According to r2SCAN molecular dynamics, the recoil ejection of H from the surface of 4H-SiC(0001), with one OH on each top Si atom (kick along the outward normal to the H atom, which has 1 H-O bond to the surface and is outermost, 0.98 nm² cell at 0 K, one trajectory after a recoil of 6.218 eV) has a force pulling the H back (at 1.63 fs) of 5.29 eV/Å, a force pulling the H back (at 3.71 fs) of 5.26 eV/Å, a force pulling the H back (at 8.23 fs) of 1.05 eV/Å, a force pulling the H back (at 16.05 fs) of -0.03 eV/Å, a force pulling the H back (at 23.72 fs) of 0.03 eV/Å and a force pulling the H back (at 32.22 fs) of 0.02 eV/Å. According to r2SCAN molecular dynamics, the recoil ejection of H from the surface of Si(110):H (one H per top Si atom) plus 1.6 nm⁻² of extra H (kick along the outward normal to the H atom, which has 1 H-Si bond to the surface and is outermost, 1.25 nm² cell at 0 K, one trajectory after a recoil of 3.901 eV) has a force pulling the H back (at 2.07 fs) of 2.85 eV/Å, a force pulling the H back (at 4.69 fs) of 2.49 eV/Å, a force pulling the H back (at 8.47 fs) of 0.94 eV/Å and a force pulling the H back (at 13.69 fs) of 0.42 eV/Å.